{"formula": "InP2Rb3", "sg": "No. 2", "xc": "r2SCAN+rVV10 shifted to the HSE06 gap", "refractive index at long wavelengths": 2.47, "electronic permittivity": 6.11, "refractive index at 589 nm": 2.78, "birefringence at long wavelengths": 0.278, "birefringence at 589 nm": 0.524, "onset of direct absorption at 1 per μm [eV]": 1.43}
{"formula": "BrRhTe", "sg": "No. 156", "xc": "r2SCAN+rVV10 shifted to the HSE06 gap", "refractive index at long wavelengths": 3.16, "electronic permittivity": 10.0, "refractive index at 589 nm": 4.40, "birefringence at long wavelengths": 0.469, "birefringence at 589 nm": 0.327, "onset of direct absorption at 1 per μm [eV]": 2.04}
{"formula": "C14H18N2O", "sg": "P-1", "xc": "r2SCAN+rVV10 shifted to the HSE06 gap", "refractive index at long wavelengths": 1.78, "electronic permittivity": 3.17, "refractive index at 589 nm": 1.85, "birefringence at long wavelengths": 0.477, "birefringence at 589 nm": 0.597, "Abbe number": 14}
{"formula": "CsK2TaTe4", "sg": "I-42m", "xc": "r2SCAN+rVV10 shifted to the HSE06 gap", "refractive index at long wavelengths": 2.35, "electronic permittivity": 5.51, "refractive index at 589 nm": 2.84, "birefringence at long wavelengths": 0.019, "birefringence at 589 nm": 0.016, "onset of direct absorption at 1 per μm [eV]": 1.93}
{"formula": "AgBaSScSe2", "sg": "No. 63", "xc": "r2SCAN shifted to the HSE06 gap", "refractive index at long wavelengths": 2.62, "electronic permittivity": 6.86, "refractive index at 589 nm": 2.90, "birefringence at long wavelengths": 0.103, "birefringence at 589 nm": 0.228, "onset of direct absorption at 1 per μm [eV]": 2.21}
{"formula": "BiC3N3H6S6", "sg": "No. 2", "xc": "r2SCAN+rVV10 shifted to the HSE06 gap", "refractive index at long wavelengths": 2.28, "electronic permittivity": 5.20, "refractive index at 589 nm": 2.44, "birefringence at long wavelengths": 0.306, "birefringence at 589 nm": 0.365, "Abbe number": 10}
{"formula": "BaNpO6Sc", "sg": "No. 163", "xc": "r2SCAN shifted to the HSE06 gap with spin–orbit coupling", "refractive index at long wavelengths": 1.99, "electronic permittivity": 3.96, "refractive index at 589 nm": 2.06, "birefringence at long wavelengths": 0.125, "birefringence at 589 nm": 0.145, "Abbe number": 16}
{"formula": "Ga4Al2O9", "sg": "P-3c1", "xc": "r2SCAN shifted to the HSE06 gap", "refractive index at long wavelengths": 1.85, "electronic permittivity": 3.41, "refractive index at 589 nm": 1.87, "birefringence at long wavelengths": 0.024, "birefringence at 589 nm": 0.025, "Abbe number": 61}
{"formula": "SrCaSe2", "sg": "R-3m", "xc": "r2SCAN+rVV10 shifted to the HSE06 gap", "refractive index at long wavelengths": 2.21, "electronic permittivity": 4.86, "refractive index at 589 nm": 2.31, "birefringence at long wavelengths": 0.002, "birefringence at 589 nm": 0.003, "Abbe number": 16}
{"formula": "Pa2N3Cl", "sg": "C2/m", "xc": "r2SCAN+rVV10 shifted to the HSE06 gap", "refractive index at long wavelengths": 2.63, "electronic permittivity": 6.89, "refractive index at 589 nm": 2.81, "birefringence at long wavelengths": 0.263, "birefringence at 589 nm": 0.320, "Abbe number": 10}
{"formula": "CaAgAlF6", "sg": "P-31c", "xc": "r2SCAN shifted to the HSE06 gap", "refractive index at long wavelengths": 1.47, "electronic permittivity": 2.16, "refractive index at 589 nm": 1.48, "birefringence at long wavelengths": 0.017, "birefringence at 589 nm": 0.018, "Abbe number": 88}
{"formula": "Br8Li2NpPu", "sg": "No. 2", "xc": "r2SCAN+rVV10 shifted to the HSE06 gap", "refractive index at long wavelengths": 1.86, "electronic permittivity": 3.46, "refractive index at 589 nm": 1.92, "birefringence at long wavelengths": 0.100, "birefringence at 589 nm": 0.149, "onset of direct absorption at 1 per μm [eV]": 2.66}
{"formula": "Ca3HoSb3", "sg": "No. 9", "xc": "r2SCAN+rVV10 shifted to the HSE06 gap", "refractive index at long wavelengths": 3.46, "electronic permittivity": 12.0, "refractive index at 589 nm": 3.97, "birefringence at long wavelengths": 0.072, "birefringence at 589 nm": 0.064, "onset of direct absorption at 1 per μm [eV]": 1.30}
{"formula": "Cl10Cs4Pb3", "sg": "No. 139", "xc": "r2SCAN+rVV10 shifted to the HSE06 gap", "refractive index at long wavelengths": 1.87, "electronic permittivity": 3.48, "refractive index at 589 nm": 1.95, "birefringence at long wavelengths": 0.019, "birefringence at 589 nm": 0.039, "Abbe number": 12}
{"formula": "Br6InSnY", "sg": "No. 149", "xc": "r2SCAN+rVV10 shifted to the HSE06 gap", "refractive index at long wavelengths": 2.10, "electronic permittivity": 4.39, "refractive index at 589 nm": 2.21, "birefringence at long wavelengths": 0.050, "birefringence at 589 nm": 0.059, "Abbe number": 12}
{"formula": "F5GaSr", "sg": "No. 87", "xc": "r2SCAN shifted to the HSE06 gap", "refractive index at long wavelengths": 1.45, "electronic permittivity": 2.11, "refractive index at 589 nm": 1.46, "birefringence at long wavelengths": 0.002, "birefringence at 589 nm": 0.002, "Abbe number": 110}